DFT results

Q: What does PBEsol give for Fe substituting for Al (site 1 of 2) in D022 tantalum trialuminide (1/27 substitution)?
A: The energy of substitution is 0.99 eV.

Task: estimate the rVV10 result for Cl substituting for Se in triclinic Hf2TaS4Se2 (P-1) (1/8 substitution) (remark: doubtful: the cell isn't fully relaxed).
Answer: energy of substitution -1.14 eV

Task: estimate the PBEsol+D3 result for I substituting for Te in Na3TeF (Pm-3m) (1 in 8) (remark: doubtful: it includes the strain energy of another functional's geometry).
Answer: energy of substitution 0.70 eV

Task: estimate the LDA result for As substituting for S (site 4 of 4) in monoclinic Pb2SnS2Se (Pm) (1/8 substitution) (remark: doubtful: it includes the strain energy of another functional's geometry).
Answer: energy of substitution 1.27 eV

Task: estimate the HSE06 result for Ni substituting for Cu in tetragonal La4CuZn (P4/mmm) (1/4 substitution).
Answer: energy of substitution 0.04 eV

Task: estimate the SCAN+rVV10 result for vanadium substituting for Ti (3-fold site) in rhombohedral Ti4W4C5 (R3m) (1/8 substitution) (remark: doubtful: it includes the strain energy of another functional's geometry).
Answer: energy of substitution 0.85 eV

Task: estimate the r2SCAN result for Ru substituting for Ti in β-Ti3Au (Pm-3n) (1 in 24).
Answer: energy of substitution -0.59 eV

Task: estimate the SevenNet-0 (machine-learned potential) result for Al substituting for Sn (site 3 of 3) in monoclinic SrSn5Te6 (C2/m) (1/15 substitution).
Answer: energy of substitution 0.28 eV